First-principles data

crystal  symmetry  case  method  remark  result
wurtzite gallium mononitride  P63mc  pair made of arsenic on the nitrogen site and fluorine on the nitrogen site, total magnetic moment 1 μB for q = +1 and 0 μB for q = 0  HISS + one-dimensional multiphonon theory with HSE06 coupling  one charge is never the lowest (negative U); from an extrapolated curve; such values missed their lab check badly, and real capture can be far faster  direct multiphonon capture cross-section at 300 K (hole capture at charge 0) 3.6e-20 cm²
wurtzite aluminium nitride  -  lithium on the aluminum site, total magnetic moment 1 μB for q = -1 and 0 μB for q = -2  HISS + one-dimensional multiphonon theory with HSE06 coupling  from an extrapolated curve; other routes probably dominate; such values missed their lab check badly, and real capture can be far faster  direct multiphonon capture cross-section at 300 K (hole capture at charge -2) 9.2e-16 cm²
N2H4 adsorbed on Rh(111) precovered with 1.9 (EtCp) per nm²  -  1.57 nm² cell  optB88-vdW//rev-vdW-DF2  the same calculation in rev-vdW-DF2 missed its lab check on clean surfaces; the clean surface's cell may differ in width  change in adsorption energy from the clean surface (positive if weaker) 0.37 eV
columbium carbide  Fm-3m  nitrogen at an interstitial site, P_N2 = 1 bar, solid solution only, compounds not considered  RPBE on rescaled r²SCAN geometries  not checked against measurements; the defect's cell may have distorted, which slightly raises its energy  log10 of the solubility in N atoms per host atom (100 °C) -58.3; log10 of the solubility in N atoms per host atom (400 °C) -33.7; log10 of the solubility in N atoms per host atom (800 °C) -22.3
bare GaAs(110) surface  -  Ga atom (bonded to 3 C, and to As of the surface) of intact adsorbed GaEt3, surface coverage 0.74 nm⁻²  HSE06 ΔSCF on r²SCAN+rVV10 geometries  its lab check passed, but had no case like this; its calibration, in a metal, may not carry over; at best metastable, as a reacted form is lower  core-level Ga 2p3/2 binding energy (from the vacuum level of the adsorbate-free surface, calibrated to one measured line) 1120.81 eV
(0001) graphite surface  -  one impact of a neutral 80 eV Ar atom, incident along the surface normal, impact point 0.1 Å from the centre of the widest gap among the topmost atoms, path 1.32 Å from one top C and 1.36 Å from another top C, substrate at 0 K  r²SCAN molecular dynamics  one trajectory, not a mean  greatest depth of the Ar (below the host's highest atom, negative above it) 2.50 Å; closest approach of the projectile to any C atom 1.59 Å; greatest recoil energy of any of the slab's C atoms 6.55 eV
In2O3(001) (bixbyite, Ia-3) with an amorphous Al2O3 overlayer  -  O atom (bonded to 4 Al at 1.85 to 2.11 Å; 4.6 Å from the defect's centre; 5.1 Å into the amorphous Al2O3 from the interface) at an O vacancy (charge 0; 1.9 Å into the amorphous Al2O3 from the interface) in a stack  PBEsol ΔSCF on HSE06 geometries  atoms' shifts narrowly missed their lab check; one small model of the interface  core-level O 1s binding-energy shift (relative to the same atom without the defect) 0.88 eV; initial-state part of the O 1s shift (relative to the same atom without the defect) 1.11 eV; final-state (screening) part of the O 1s shift (relative to the same atom without the defect) -0.23 eV
amorphous mixed oxide of indium, gallium and zinc in the atomic proportions 2:3:1  -  Zn atom (bonded to 5 O; to 4 O without the defect; 3.67 Å from the defect) at interstitial H (charge -1; as H on metal; nearest metals In at 1.8 Å, Ga at 1.9 Å, In at 2.5 Å, Zn at 2.6 Å and In at 3.2 Å)  r²SCAN  not checked against measurements; a learned potential made the glass; usually not the lowest form at this charge; without the cell's charged background, about 0.2 eV higher per unit of positive charge; with the core hole its sign may differ  initial-state Zn 1s binding-energy shift (relative to its element's mean in the defect-free film) 0.38 eV; initial-state Zn 1s binding-energy shift (relative to the same atom without the defect) 0.08 eV